Formula & Case & Theory & Remark & Result \\
\hline
Ge(100)-(2×1), with one F on each dimer atom & etch step (*Ge)GeF3 + HF(g) → *GeH + GeF4(g) (HF breaking the last Ge-Ge back bond; once the site has reacted with 2 F2), 1.28 nm² cell & HSE06-D3(BJ)//r2SCAN+rVV10 & r2SCAN+rVV10 missed its lab check on barriers; a higher saddle may lie on the way; may include the relief of strain in an etched pit; the by-product is still bonded & reverse activation energy relative to the adsorbed products 1.24 eV \\
regular Si-O bond near the interface of SiO2 on Si0.75Ge0.25(001) strained to Si & 0.6 Å into the Si0.75Ge0.25 from interface 1, total charge 0, reaction: Si-O + H2 → Si-H + H-O & HISS & one path at one site in one model; not checked against measurements & activation energy of the reverse reaction 0.80 eV \\
bare monoclinic ZrO$_2$($\bar{1}$11) slab & etch step PF3(g) → F (on 1 Zr) + PF2 (on 1 O and 2 Zr) (PF3 breaking its P-F bond), cell area 1.33 nm² & rev-vdW-DF2//r2SCAN+rVV10 & not checked against measurements; the path starts from an adduct; the saddle covers only a later part of the step; the saddle covers only part of the step & activation energy of the reverse reaction 0.06 eV \\
regular O atom near the a-Al$_2$O$_3$/a-InGa$_3$Zn$_2$O$_8$ interface & 1.2 Å into the amorphous Al2O3 from interface 1, total charge +1, reaction: O-H → H on another O, sought towards the channel's middle & HISS & one path at one site in one model; the products have a lower arrangement; not checked against measurements & activation energy of the reverse reaction 0.97 eV \\
Si_3≡Si• defect near the interface of the HfO$_2$/SiO$_2$/Si(001) stack & 0.6 Å into the Si from interface 4, the lower (001) face of Si against SiO2, total charge 0, reaction: Si• + HF → Si-F + H & HISS & one path at one site in one model; the released atom ends up bonded, not free; not checked against measurements & activation energy of the reverse reaction 1.49 eV \\
Si dangling bond back-bonded to three N atoms near the interface of Si$_3$N$_4$ on the polar faces of Al$_{0.25}$Ga$_{0.75}$N & 5.1 Å into the amorphous Si3N4 from interface 2, the N face, (000-1), of Al0.25Ga0.75N against Si3N4, total charge +1, reaction: Si-H + H on an anion → bare Si + H2 & HISS & one path at one site in one model; the H2 is bound to the site; not checked against measurements & activation energy of the reverse reaction 0.66 eV \\
SiO$_2$/Si(001) interface & Si dangling bond (backed by three Si, a model of the Pb1 centre) near the interface, 0.6 Å into the Si from interface 2, total charge 0, reaction: Si-H + HF → Si-F + H2 & r2SCAN+rVV10 & one path at one site in one model; the products have a lower arrangement; not checked against measurements & activation energy of the reverse reaction 1.94 eV; reaction energy -0.42 eV \\
clean (10$\bar{1}$0)-oriented slab of wurtzite ZnO & ligand transfer O* + Htfac → O-H* + tfac* (tfac = trifluoroacetylacetonate), which hands tfac to a top Zn atom (originally bonded to 3 O), 1.34 nm² supercell & rev-vdW-DF2//r2SCAN+rVV10 & not checked against measurements; a higher saddle may lie on the way; a lower path may exist; the saddle covers only a later part of the step; the saddle covers only part of the step; the saddle may be that of another motion & E$_a$,rev 0.37 eV \\
bare Mo(110) & reaction Co(C5H5)(CO)* → Co(C5H5)* + CO* (further dissociation; following CoCp(CO)2 → Co(C5H5)(CO)* + CO*; the grafted Co is bonded to three Mo of the surface), 1.12 nm² cell & RPBE//r2SCAN+rVV10 & not checked against measurements & reverse reaction barrier 0.08 eV \\
Si dangling bond bonded to three C atoms near the interface between nitrided SiO$_2$ and the polar faces of 4H-SiC & 0.7 Å into the 4H-SiC from interface 1, the Si face, (0001), of 4H-SiC against nitrided SiO2, total charge 0, reaction: Si• + H2 → Si-H + H & DFT (r2SCAN) & one path at one site in one model; the end was held apart, and is no minimum; a doubtful saddle; no saddle lies above both ends; the same calculation in HSE06 missed its lab check & activation energy of the reverse reaction 0.00 eV \\
an O vacancy near the interface of orthorhombic Hf0.5Zr0.5O2(100) on amorphous SiO2 & 1.8 Å into the amorphous SiO2 from interface 1, total charge 0, reaction: Si-Si + a free H atom → Si• + H-Si, or a bridge of H & RPBE & one path at one site in one model; an end point may not be fully relaxed; may include a change elsewhere in the stack; more than one step, with one saddle converged; the path dips below its end; not checked against measurements & activation energy of the reverse reaction 0.19 eV \\
bare Si(001)-2×1 surface & reaction BH3(g) → BH2* + H* (dissociative adsorption; BH2 goes to the Ge atom and H to the Si atom) at the two atoms of one dimer (bare Si and bare Ge), 2.36 nm² supercell & HSE06-D3(BJ)//r2SCAN+rVV10 & r2SCAN+rVV10 missed its lab check on barriers; other bonds change too & reverse reaction barrier 0.20 eV \\
silicon dangling bond back-bonded to three carbon atoms near the interface of Al$_2$O$_3$ with the (0001) face of 4H-SiC & 0.9 Å into the 4H-SiC from interface 1, the Si face, (0001), of 4H-SiC against Al2O3, total charge 0, reaction: Si• + H2 → Si-H + H & r2SCAN+rVV10 & one path at one site in one model; the end was held apart, and is no minimum; a doubtful saddle; no saddle lies above both ends; the H2 is bound to the site; the same calculation in HSE06 missed its lab check & activation energy of the reverse reaction 0.00 eV \\
bare anatase TiO2(001) & etch step CH3F(g) → CH3 (on 1 O) + F (on 1 Ti) (CH3F breaking its C-F bond), 1.28 nm² cell & RPBE//r2SCAN+rVV10 & not checked against measurements; a higher saddle may lie on the way; the saddle covers only a later part of the step; the saddle covers only part of the step & E$_a$,rev 3.01 eV \\
AlN(10-10), with one OH on each top Al and one H on each top N & etch step *Al + *OH + HBr(g) → *Al-Br + H2O(g) (HBr turning OH into H2O), 0.93 nm² cell & r2SCAN+rVV10 & not checked against measurements; a barrierless path may exist; a higher saddle may lie on the way; the saddle covers only a later part of the step; the saddle covers only part of the step; the surface is metastable, as it has a lower form & reverse activation energy relative to the adsorbed products 0.62 eV \\
β-phase Si$_3$N$_4$ (0001) surface functionalized with OH at 6.0 groups/nm² and NH at 6.0 groups/nm² & etch step (*N)2(*NH)SiF + H2O(g) → (*N)(*NH)SiF(OH) + *NH (H2O breaking the Si-N back bond (to *N)), cell area 1.50 nm² & HSE06-D3(BJ)//r2SCAN+rVV10 with a ωB97M-V cluster correction & r2SCAN+rVV10 missed its lab check on barriers; a higher saddle may lie on the way; the saddle covers only a later part of the step; the saddle covers only part of the step; the saddle may be that of another motion; the surface is metastable, as it has a lower form & activation energy of the reverse reaction 0.89 eV \\
regular O atom near the a-HfO$_2$/a-In$_3$GaZn$_2$O$_8$ interface & 0.7 Å into the amorphous In3GaZn2O8 from interface 2, total charge +1, reaction: O-H → H on another O, sought towards the channel's middle & HISS & one path at one site in one model; the end is hardly a minimum; not checked against measurements & activation energy of the reverse reaction 0.03 eV; reaction energy 0.28 eV \\
F-terminated bixbyite In$_2$O$_3$(111) (10.1 F nm⁻²) & etch step *InF4 + *O + HF(g) + HF(g) → *InF4-F + *O-H + HF(g) (HF splitting its H-F bond over InF4 and O, with a second HF as the proton's relay), 1.78 nm² supercell & HSE06-D3(BJ)//r2SCAN+rVV10 & not checked against measurements; a barrierless path may exist; a higher saddle may lie on the way; the saddle covers only a later part of the step; the saddle covers only part of the step; the saddle may be that of another motion; the surface has many forms, and lower ones may exist & reverse activation energy from the adsorbed products 0.25 eV \\
mono-H-terminated Si(100)-(2×1) (one H bonded to each dimer atom) & etch step (*Si)SiCl3 + Cl(g) → *Si• + SiCl4(g) (Cl• breaking the last Si-Si back bond; once the site has reacted with 2 HCl), 1.18 nm² supercell & r2SCAN+rVV10 & this method missed its lab check on barriers; a barrierless path may exist; its electronic state is in doubt; semilocal DFT tends to lower or remove radicals' barriers; the saddle covers only a later part of the step; the saddle covers only part of the step & reverse activation energy from the adsorbed products 1.61 eV \\
otherwise clean Si(001)-2×1 with one P atom in the nearest top site of the same kind that isn't bonded to the site & reaction SiH2* → SiH* + H* (decomposition of an adsorbed fragment; the group's H moves to a surface Si atom that is bonded to its site) bridging neighbouring atoms of two dimers in one row (Si and Si), 2.36 nm² supercell & r2SCAN+rVV10 & this method missed its lab check on barriers; a structure isn't fully relaxed & reverse reaction barrier 0.93 eV \\
Nb(110) with 7.3×10¹⁴ F/cm² on its terrace & etch step *NbO + *F → NbOF(g) (the Nb is an adatom, and takes F from the terrace), 1.23 nm² supercell & RPBE//r2SCAN+rVV10 & not checked against measurements & reverse activation energy from the adsorbed products 0.41 eV \\
GaN(0001), with three Cl for every four top Ga atoms & etch step *GaCl2 + HF(g) → *GaCl2-F + H (on 1 N) (HF splitting its H-F bond), 1.05 nm² supercell & r2SCAN+rVV10 & not checked against measurements; a barrierless path may exist; a higher saddle may lie on the way; other bonds change too; the polar slab has an unscreened field; the product isn't quite the equation's; the saddle covers only a later part of the step; the saddle covers only part of the step & E$_a$,rev 0.57 eV \\
near-interface regular Hf–O bond, a-HfO$_2$ on a-InGaZn$_4$O$_7$ & 0.9 Å into the amorphous HfO2 from interface 1, total charge 0, reaction: Hf-O + H2 → Hf-H + H-O & HISS & one path at one site in one model; not checked against measurements & activation energy of the reverse reaction 1.02 eV \\
threefold-coordinated Si atom with one dangling bond and three Si neighbours, near the interface between Si$_2$N$_2$O and Si(001) & 1.0 Å into the Si from interface 2, total charge -1, reaction: Si-H + H in a bond of the channel → bare Si + H2 & HISS & one path at one site in one model; the bonds that change differ from those named; the products have a lower arrangement; the same calculation in HSE06 missed its lab check & activation energy of the reverse reaction 0.93 eV; reaction energy 1.27 eV \\